[HSE06 on r2SCAN geometries] amorphous In-Ga-Zn oxide (In:Ga:Zn = 2:1:1), O atom (bonded to 2 In, 1 Ga and 1 Zn; 3.48 Å from the defect) at an O vacancy with one H 2.6 Å away (charge -1; as H on metal; the missing O was bonded to 3 In; the metals nearest to the vacant site are In at 1.7 Å, In at 1.8 Å, In at 2.3 Å, In at 3.1 Å and Ga at 3.4 Å) (remark: such values missed their lab check; a learned potential made the glass; it may ionize in a larger cell; metals trap two of the electrons, and in HSE06 such forms are almost never as stable as charge +1): ¹⁷O NMR quadrupolar coupling parameter C_Q = -2.62 MHz
[r2SCAN+rVV10] monoclinic P21/c HfO2 co-doped with Ba (6.25%) and Nb (12.5%) on the cation sublattice, zero external stress, random alloy modelled by one Hf26Nb4Ba2O64 SQS: density = 9.347 g/cm3, effective polar optical phonon frequency = 319 cm⁻¹
[ωB97X-D3(BJ)] gaseous TeH(NiPr2), name: (diisopropylamido)hydridotellurium: charge on the Te atom from Hirshfeld population analysis (HPA) = 0.13 e, Hirshfeld atomic charge of the terminal H on the Te centre = -0.02 e, HPA charge on N(iPr)₂ = -0.11 e
[HSE] HfO2 (Pca21), Zr on Hf's site next to interstitial O, charge +1, spin 1/2, about C1 symmetry, nucleus: O with 2 Hf at 2.04 to 2.15 Å and 1 Zr at 2.18 Å, 2.44 Å from the atom with the most spin (remark: this charge is never the stable one; the electron may be partly the host's own): ¹⁷O hyperfine coupling (A_xx + A_yy + A_zz)/3 = -5.08 MHz, A_dip(¹⁷O) (A∥ = A_iso + 2A_dip) = -7.55 MHz, ¹⁷O quadrupole coupling constant = 1.42 MHz, asymmetry parameter η = 0.79, ∫(ρ↑ − ρ↓) dV over the atom's Voronoi cell = 0.042 electrons, s-orbital spin population in the atom's PAW sphere = 0.001 electrons
[PBEsol on r2SCAN+rVV10 geometries] B1 CaO with 1 substitutional Zn on the Ca sublattice per 16-formula-unit supercell, SG I4mm, σ_ij = 0, pseudocubic a ≤ b ≤ c (remark: not checked against measurements; functionals give different space groups): average Born effective charge of Ca along the a axis = 2.37 e, bb component of the Born effective charge tensor averaged over Ca sites = 2.37 e, mean Born effective charge Z*_cc of Ca = 2.37 e, average Born effective charge of Zn along the a axis = 2.35 e, bb component of the Born effective charge tensor averaged over Zn sites = 2.35 e, mean Born effective charge Z*_cc of Zn = 2.35 e
[r2SCAN+rVV10 on rescaled r2SCAN geometries] W2C (P-31m), interstitial F, under 1 bar each of HF and H2, if no compound forms (remark: not checked against measurements): common logarithm of the equilibrium F-to-host atom ratio in solid solution at 100 °C = -39.7, common logarithm of the equilibrium F-to-host atom ratio in solid solution at 400 °C = -24.1, common logarithm of the equilibrium F-to-host atom ratio in solid solution at 800 °C = -16.7
[rev-vdW-DF2] reaction H2* → 2 H* on Al-terminated Al3Ta(110) precovered with 10.0 C per nm², slab cell with a surface area of 1.4 nm² (remark: not checked against measurements; the surface itself rearranges; the layer rearranges into a lower form than its reference; may include a further rebuilding of the surface; the products may have a lower form, or attract): Δ_rE for separately adsorbed species = -0.77 eV
[RPBE//rev-vdW-DF2] the reaction SiH4* + F* → SiH3* + HF* on Si-terminated tetragonal WSi2(112) precovered with 16.9 F per nm², 1.24 nm² cell (remark: the layer has a lower arrangement that the search missed; the surface itself rearranges; the layer rearranges into a higher form than its reference, and a lower one may exist; may include a further rebuilding of the surface): ΔΔE_TS (covered − clean, each vs. gas phase) = 2.51 eV
[RPBE//r2SCAN+rVV10] Ta(110) clean surface, reaction NMe2* → MeN=CH2* + H* (ligand's decomposition on a metal; following HNMe2 → NMe2* + H), in-plane supercell area 1.23 nm² (remark: not checked against measurements; the starting surface has a lower form): E_rxn to the product, at the best site located = -1.29 eV
[r2SCAN+rVV10] Ca/Sn co-substituted AlN in the layered hexagonal phase, kept flat, with cation-site fractions of 16.7% and 16.7%, respectively, zero external stress, random alloy modelled by one Al32Ca8Sn8N48 SQS: average Bader charge per Al atom = 2.50 e, average Bader charge per Ca atom = 1.41 e, average Bader charge per Sn atom = 2.09 e, average Bader charge per N atom = -2.25 e
[ωB97M-V/SMD//B3LYP-D4] Int2 (Ti(OH)3-OTi(OH)3 + H2SO4, Ti–O cleavage, TiO2 cluster model, aq.), 3 further explicit waters, etchant at 1 mol/L, its parts already together, a path on which the metal first binds the new group; at this point: with the bond whole and a new group other than water on the metal: Ti(central)–O(leaving) Wiberg index = 0.56, IAO-derived charge of the titanium center = 1.43 e, net atomic charge of the leaving O from IAO population analysis = -0.80 e
[r²SCAN] Mo substituting for Al at the Σ5 (210)[001] symmetric tilt grain boundary in CsCl-type RuAl, 0.84 solute atoms per nm² (remark: not checked against measurements; the solute's site lies off the boundary plane): segregation energy from the same sort of site in bulk RuAl (negative if bound) at the most stable site = -0.01 eV
[HSE06 ΔSCF on r2SCAN geometries] a-InZnO (In:Zn = 1:5), metal with a share of the trapped electrons at interstitial H (charge -1; with two electrons trapped on metals) (remark: not checked against measurements; a learned potential made the glass; most sites may ionize in a larger cell; most sites include a lasting rearrangement of the glass; most sites are probably less stable than at charge +1): In 3d binding energy shift scatter (1σ, 14 sites where the selected atom is In) = 0.33 eV
[DD-PBE0 on HSE06 geometries] sapphire (aluminium oxide), Ru in an interstitial position, charge -1, spin 1/2, about C1 symmetry, nucleus: O with 3 Al at 1.80 to 1.97 Å, 2.77 Å from the atom with the most spin (remark: this charge is never the stable one): ¹⁷O hyperfine coupling (A_xx + A_yy + A_zz)/3 = -84.2 MHz, A_dip(¹⁷O) (A∥ = A_iso + 2A_dip) = -7.78 MHz, ¹⁷O quadrupole coupling constant = 2.58 MHz, ∫(ρ↑ − ρ↓) dV over the atom's Voronoi cell = 0.068 electrons
[TASK on r2SCAN geometries] α-Ga2O3 (R-3c) with Nb on 1.56% of the Ga sites (6.5×10²⁰ cm⁻³), periodic array of neutral dopants, at the undoped r2SCAN lattice, no spin-orbit coupling (remark: not checked against measurements): ⟨E⟩ − E_VBM of the lowest minority-spin Nb d conduction-band level = 6.74 eV, bottom of the lowest minority-spin Nb d level in the conduction band, above the valence band edge = 6.66 eV, top of the lowest spin-minority Nb d-derived band in the CB, measured from the VBM = 6.89 eV, filling of the lowest minority-spin Nb d level in the conduction band = 0.0 %, Nb weight of the lowest minority-spin Nb d level in the conduction band = 70 %
[ωB97M-V/SMD//B3LYP-D4] wet-chemical oxidation of the Si-Si bond in the SiGe model cluster SiF3-Si(SiH3)2GeH3 by aqueous peracetic acid, 3 extra explicit H2O, [etchant] = 1 M, multistep oxidation pathway (remark: this method missed its lab check): ΔG_RC relative to isolated reactants (T = 25 °C) = 24.3 kJ/mol, ΔG at 25 °C from the separated reactants to the first transition state (Si–O bond formation with hydrogen transfer) = 31.7 kJ/mol, Gibbs free energy change for forming the intermediate adduct from the separated reactants at 25 °C = 22.2 kJ/mol, ΔG(TS2) vs. separated reactants (Si–O formation, Si–Si and O–O scission, H transfer, 25 °C) = 42.8 kJ/mol, free energy of the product complex with respect to the isolated reactants at 25 °C = -488.8 kJ/mol
[r²SCAN] an O vacancy with added 2 F near the interface of SiO2 on the polar faces of 4H-SiC, 0.7 Å into the amorphous SiO2 from interface 2, the C face, (000-1), of 4H-SiC against SiO2 (remark: one site in one model; its depth differs with its charge; not checked against measurements): binding energy (positive if bound) relative to 2 separate atoms of interstitial F 7.3 Å into the 4H-SiC (Fermi level at the CBM of 4H-SiC) = 7.43 eV
[r2SCAN+rVV10] perovskite SrZrO3 with K substituting for 2 Sr and 1 missing O per 8 formula units, Pm-symmetry configuration, lowest in energy of those found, stress σ = 0 (remark: not checked against measurements): maximum atomic displacement of O relative to its ideal position = 0.46 Å
[r2SCAN+rVV10 with HSE06 band edges] ordered Mg0.5Zn0.5Se (No. 115), Ta in an interstitial position, atomically ordered alloy (remark: a lower state may be missing; such peaks were too low in GaN): photoluminescence peak energy for radiative recombination of a valence-band hole with the defect in charge state +1 = 1.39 eV
[r2SCAN on r2SCAN+rVV10 geometries] clean Cu(111) surface, intact adsorbed ZnEt2, surface coverage 0.67 nm⁻² (remark: at best metastable, as a reacted form is lower): work function of the adsorbate-covered surface = 4.51 eV
[rev-vdW-DF2] C adatom on Mo(100), C coverage 1.3 atoms/nm², lowest-energy site: greatest distance moved by a host atom = 0.37 Å, elastic energy of the host crystal = 0.42 eV
[GGA-PBEsol] diffusion of B along the (11-21)[1-100] symmetric tilt GB in hcp Ru (remark: the same calculation in r2SCAN missed its lab check): segregation energy relative to the most stable site in bulk Ru (negative = favourable) = -0.35 eV
[r2SCAN with HSE06 band edges] zinc-blende boron monoarsenide, I incorporated on the As sublattice (remark: unreliable, as a larger cell changes the relaxation energy greatly): E_rel (e⁻ capture at q = +2) = 0.26 eV, mean phonon energy of the q → q − 1 electron-capture transition with q = +2 = 59 meV
[LAK on r2SCAN geometries] amorphous 1:4:1 indium-gallium-zinc oxide, O atom (bonded to 2 In and 1 Ga; to 2 In, 1 Ga and 1 Zn without the defect; 2.88 Å from the defect) at interstitial H (charge -1; as a hydroxyl; nearest metals Ga at 2.5 Å, Ga at 2.5 Å, Ga at 2.7 Å, Ga at 2.9 Å and Zn at 2.9 Å) (remark: such values missed their lab check; a learned potential made the glass; metals trap two of the electrons, and in HSE06 such forms are almost never as stable as charge +1; includes a lasting rearrangement of the glass): ¹⁷O NMR quadrupolar coupling parameter C_Q = 4.52 MHz